First-principles data

Q: What does r2SCAN+U+rVV10 give for VO<sub>2</sub>Te in C2/m, #12?
A: The heat of formation is -1.55 eV per atom.

Task: estimate the r²SCAN result for NaGeNbO<sub>5</sub> in P2<sub>1</sub>/c, #14.
Answer: n(Ge 4s) per atom summed over filled states 0.5, occupied Ge 4s band center relative to the valence band maximum -6.80 eV, n(Ge 4p) per atom summed over filled states 0.9, occupied Ge 4p band center relative to the valence band maximum -3.79 eV, n(Nb 4d) per atom summed over filled states 2.5 and occupied Nb 4d band center relative to the valence band maximum -3.33 eV

Task: estimate the r²SCAN result for Sc3Hf2Zr in P21/m.
Answer: unscreened free-carrier plasma energy ħω_p 2.82 eV, minimum unscreened plasma energy over polarizations 2.59 eV, ħω of the lowest plasmon 14.92 eV, solar-weighted absorptance of an optically thick sample 44 %, visible light transmittance of a 10 nm film 20 % and spectral width of the indefinite-permittivity range 0.00 eV

Q: What does r2SCAN+U give for InAlCrF<sub>6</sub> in C2, #5?
A: The mean Bader atomic volume of indium is 31.5 Å^3, the mean Bader atomic volume of aluminum is 3.0 Å^3, the mean Bader atomic volume of chromium is 11.4 Å^3 and the mean Bader atomic volume of fluorine is 15.6 Å^3.